When TiGe2O6 in C2 is calculated with MACE-MPA-0 (machine-learned potential) (remark: doubtful: the cell and its end members may not have kept one structure), the ΔE_mix vs. P3221 TiO2 and P3221 GeO2 is -8.201 meV per atom.